Computed values

| Formula | Space group | System | Method | Remark | Formation energy relative to the most stable N site in the extreme Al-rich limit, where a native defect has zero formation energy [eV] | Formation energy relative to the most stable N site in the extreme Ta-rich limit, where a native defect has zero formation energy [eV] | Relative formation energy of N (most stable site = 0) at chemical potentials midway between the two limits [eV] |
|---|---|---|---|---|---|---|---|
| Al3Ta | I4/mmm, #139 | vacancy–nitrogen complex (V_Ta–N_i), Al3Ti-type structure | GGA-PBEsol | not checked against measurements | 0.00 | 1.03 | 0.00 |